Computed values

crystal, system, functional, remark, result
dimerized Si(100) (2×1) with a single Cl chemisorbed on every dimer atom, "one impact of a neutral 50 eV Ar atom, incident along the normal, on a line that passes 0.51 Å from Cl 1.9 Å above the top and 0.27 Å from Si at the top, slab at 0 K, at the moment of the greatest force on the projectile", r2SCAN+rVV10 on r2SCAN geometries, "not checked against measurements; one trajectory, not a mean", potential energy with respect to the substrate at rest and the projectile at infinite separation 22.71 eV
the gas-phase reaction RuCpI(CO)2 → RuCp(CO)2 + I, -, PBE0-D3(BJ), -, "Ru-I bond length to the leaving ligand in the reactant 2.690 Å; Σ(Wiberg-Mayer bond orders) to the leaving ligand 0.58; relaxed force constant (1/compliance constant) of the scissile bond 143 N/m; Σq_Bader over the atoms of the leaving ligand, reactant state -0.39 e; D_e (frozen fragment geometries) 278 kJ mol⁻¹"